Calculated properties

InGaZnO4 (R3m) with Ce on 11.1% of the Ga sites (1.4×10²¹ cm⁻³), crystal with Ga and Zn in separate layers, periodic array of neutral dopants, at the undoped r2SCAN lattice, no spin-orbit coupling / DFT-r2SCAN (remark: not checked against measurements; dopant states pin the Fermi level, so the carrier count is an estimate) / Fermi level relative to the conduction band minimum in the rigid-band model of the undoped host with the same number of electrons: 0.660 eV / g(EF) of the undoped host in the rigid-band model at equal electron concentration: 9.7e+20 per eV per cm³
c-Si (Fd-3m) containing 1.5×10²¹ Te atoms per cm³ on lattice sites (3.12 at.%), periodic array of neutral dopants, at the undoped r2SCAN lattice, no spin-orbit coupling / LAK on r2SCAN geometries (remark: not checked against measurements) / EF − EC: 0.510 eV
Sb-doped SiGe (F-43m, 2.2×10²⁰ cm⁻³, 0.926% of Si sites substituted), ordered alloy, periodic array of neutral dopants, at the undoped r2SCAN lattice, no spin-orbit coupling / DFT-r2SCAN (remark: not checked against measurements) / EF − EC: 0.105 eV
GaN (P63mc) at a doping level of 1.2×10²¹ cm⁻³ (2.78% substitution of N by Te), periodic array of neutral dopants, at the undoped r2SCAN lattice, no spin-orbit coupling / TASK on r2SCAN geometries (remark: not checked against measurements) / Fermi level relative to the conduction band minimum in the rigid-band model of the undoped host with the same number of electrons: 1.325 eV / g(EF) of the undoped host in the rigid-band model at equal electron concentration: 2e+21 per eV per cm³
Si (Fd-3m) with Te on 1.85% of the Si sites (9.2×10²⁰ cm⁻³), periodic array of neutral dopants, at the undoped r2SCAN lattice, no spin-orbit coupling / TASK on r2SCAN geometries (remark: not checked against measurements) / Fermi level relative to the conduction band minimum in the rigid-band model of the undoped host with the same number of electrons: 0.398 eV / g(EF) of the undoped host in the rigid-band model at equal electron concentration: 8.2e+21 per eV per cm³
arsenic-doped germanium (Fd-3m) with a substitutional dopant concentration of 2.0×10²⁰ cm⁻³ (0.463 at.%), periodic array of neutral dopants, at the undoped r2SCAN lattice, no spin-orbit coupling, conduction band edge taken at L / DFT-r2SCAN (remark: not checked against measurements) / Fermi level relative to the conduction band minimum in the rigid-band model of the undoped host with the same number of electrons: 0.211 eV / g(EF) of the undoped host in the rigid-band model at equal electron concentration: 1.6e+21 per eV per cm³
Sn-doped β-Ga₂O₃ (C2/m, 1.67% of Ga sites substituted, 6.3×10²⁰ cm⁻³), periodic array of neutral dopants, site beside 6 O, at the undoped r2SCAN lattice, site symmetry m, no spin-orbit coupling / DFT-r2SCAN (remark: not checked against measurements) / EF − EC: 0.830 eV
ZnO (P63mc) at a doping level of 2.6×10²¹ cm⁻³ (6.25% substitution of Zn by Lu), periodic array of neutral dopants, at the undoped r2SCAN lattice, no spin-orbit coupling / TASK on r2SCAN geometries (remark: not checked against measurements) / Fermi energy measured from the bottom of the conduction band in the dopant-free host with as many added electrons and a uniform neutralizing background: 1.741 eV
H-doped β-Ga₂O₃ (C2/m, 1.67% of O sites substituted, 9.5×10²⁰ cm⁻³), periodic array of neutral dopants, site beside 3 Ga (1 of them tetrahedral), at the undoped r2SCAN lattice, site symmetry m, no spin-orbit coupling / DFT-r2SCAN (remark: not checked against measurements; another form is close in energy, and other methods may prefer it) / Fermi energy measured from the bottom of the conduction band in the dopant-free host with as many added electrons and a uniform neutralizing background: 1.046 eV
ZnO (P63mc) at a doping level of 1.2×10²¹ cm⁻³ (2.78% substitution of Zn by Zr), periodic array of neutral dopants, at the undoped r2SCAN lattice, no spin-orbit coupling / HSE06 on r2SCAN geometries (remark: not checked against measurements) / EF − EC: 1.702 eV
heavily tellurium-doped InAs (F-43m, 1.1×10²¹ dopant atoms/cm³ on 6.25% of the arsenic sites), periodic array of neutral dopants, at the undoped r2SCAN+rVV10 lattice, no spin-orbit coupling / DFT-r2SCAN (remark: not checked against measurements; the sampled k-points may miss some valleys) / EF − EC: 1.413 eV
Sb-substituted 3C-SiC (F-43m, 1.56% of the C sublattice, dopant concentration 7.6×10²⁰ cm⁻³), periodic array of neutral dopants, at the undoped r2SCAN lattice, no spin-orbit coupling / LAK on r2SCAN geometries (remark: not checked against measurements) / Fermi energy measured from the bottom of the conduction band in the dopant-free host with as many added electrons and a uniform neutralizing background: 0.411 eV
GaN (P63mc) at a doping level of 2.7×10²¹ cm⁻³ (6.25% substitution of N by O), periodic array of neutral dopants, at the undoped r2SCAN lattice, no spin-orbit coupling / TASK on r2SCAN geometries (remark: not checked against measurements; the Fermi level is uncertain) / EF − EC: 1.850 eV
InGaZnO4 (R3m) with W on 25% of the In sites (3.1×10²¹ cm⁻³), crystal with Ga and Zn in separate layers, periodic array of neutral dopants, at the undoped r2SCAN lattice, no spin-orbit coupling / TASK on r2SCAN geometries (remark: not checked against measurements; dopant states pin the Fermi level, so the carrier count is an estimate) / EF − EC: 0.326 eV
GaAs (F-43m) with Te on 1.56% of the As sites (3.4×10²⁰ cm⁻³), periodic array of neutral dopants, at the undoped r2SCAN lattice, no spin-orbit coupling / LAK on r2SCAN geometries (remark: not checked against measurements; the sampled k-points may miss some valleys) / Fermi energy measured from the bottom of the conduction band in the dopant-free host with as many added electrons and a uniform neutralizing background: 0.479 eV
S-doped InP (F-43m, 7.3×10²⁰ cm⁻³, 3.7% of P sites substituted), periodic array of neutral dopants, at the undoped r2SCAN+rVV10 lattice, no spin-orbit coupling / HSE06 on r2SCAN geometries (remark: not checked against measurements) / Fermi level relative to the conduction band minimum in the rigid-band model of the undoped host with the same number of electrons: 1.006 eV / g(EF) of the undoped host in the rigid-band model at equal electron concentration: 4.7e+21 per eV per cm³
heavily zirconium-doped β-Ga₂O₃ (C2/m) with dopants occupying 8.33% of the gallium sites (3.2×10²¹ atoms/cm³), periodic array of neutral dopants, site beside 6 O, at the undoped r2SCAN lattice, no spin-orbit coupling / HSE06 on r2SCAN geometries (remark: not checked against measurements) / Fermi energy measured from the bottom of the conduction band in the dopant-free host with as many added electrons and a uniform neutralizing background: 2.039 eV
InGaZnO4 (R3m) with Zr on 6.25% of the Zn sites (7.7×10²⁰ cm⁻³), crystal with Ga and Zn in separate layers, periodic array of neutral dopants, at the undoped r2SCAN lattice, no spin-orbit coupling / LAK on r2SCAN geometries (remark: not checked against measurements) / Fermi level relative to the conduction band minimum in the rigid-band model of the undoped host with the same number of electrons: 1.387 eV / g(EF) of the undoped host in the rigid-band model at equal electron concentration: 2.2e+21 per eV per cm³
R3m phase of InGaZnO₄ with aluminum impurities occupying 4% of the zinc lattice sites (4.9×10²⁰ per cm³), crystal with Ga and Zn in separate layers, periodic array of neutral dopants, at the undoped r2SCAN lattice, no spin-orbit coupling / TASK on r2SCAN geometries (remark: not checked against measurements) / Fermi energy measured from the bottom of the conduction band in the dopant-free host with as many added electrons and a uniform neutralizing background: 0.718 eV
Te-doped GaAs (F-43m, 8.1×10²⁰ cm⁻³, 3.7% of As sites substituted), periodic array of neutral dopants, at the undoped r2SCAN lattice, no spin-orbit coupling / HSE06 on r2SCAN geometries (remark: not checked against measurements; the sampled k-points may miss some valleys) / Fermi energy measured from the bottom of the conduction band in the dopant-free host with as many added electrons and a uniform neutralizing background: 0.777 eV
tellurium-doped germanium (Fd-3m) with a substitutional dopant concentration of 6.8×10²⁰ cm⁻³ (1.56 at.%), periodic array of neutral dopants, at the undoped r2SCAN lattice, no spin-orbit coupling, conduction band edge taken at L / HSE06 on r2SCAN geometries (remark: not checked against measurements) / Fermi level relative to the conduction band minimum in the rigid-band model of the undoped host with the same number of electrons: 0.520 eV / g(EF) of the undoped host in the rigid-band model at equal electron concentration: 7.2e+21 per eV per cm³
R3m phase of InGaZnO₄ with antimony impurities occupying 6.25% of the zinc lattice sites (7.7×10²⁰ per cm³), crystal with Ga and Zn in separate layers, periodic array of neutral dopants, at the undoped r2SCAN lattice, site symmetry m, no spin-orbit coupling / LAK on r2SCAN geometries (remark: not checked against measurements) / Fermi level relative to the conduction band minimum in the rigid-band model of the undoped host with the same number of electrons: 0.971 eV / g(EF) of the undoped host in the rigid-band model at equal electron concentration: 1.5e+21 per eV per cm³
Zr-doped β-Ga₂O₃ (C2/m, 2.5% of Ga sites substituted, 9.5×10²⁰ cm⁻³), periodic array of neutral dopants, site beside 6 O, at the undoped r2SCAN lattice, no spin-orbit coupling / HSE06 on r2SCAN geometries (remark: not checked against measurements) / EF − EC: 1.041 eV
Si-doped GaAs (F-43m, 3.4×10²⁰ cm⁻³, 1.56% of Ga sites substituted), periodic array of neutral dopants, at the undoped r2SCAN lattice, no spin-orbit coupling / TASK on r2SCAN geometries (remark: not checked against measurements; the sampled k-points may miss some valleys) / EF − EC: 0.550 eV